DFT-r2SCAN gives Hf-site Sr (SrHf) in monoclinic HfO$_2$ (M$_{tot}$ = 2 μ_B at q = +2, M$_{tot}$ = 1 μ_B at q = +1, metastable state at q = +2) (remark: one charge would lose its carrier to a band; depends on the cell's size; such energies were too low in their lab check) a vertical optical emission energy, conduction band to defect, charge +2 before capture of 4.43 eV.